[r2SCAN+rVV10, from the Fermi surface] PdRb4 [P-3m1]: mean intraband plasma frequency = 3.22 eV
[DFT-r2SCAN] Cd4Mg2NaTe8Y [P-3m1]: formation energy = -0.9 eV atom⁻¹
[DFT-r2SCAN] GaGeP [P3m1], (01-11) surface (remark: may be polar): surface energy = 1.1 J m⁻²
[vdW-DF-cx] ScSbSe3 [R3m]: formation energy = -1.0 eV atom⁻¹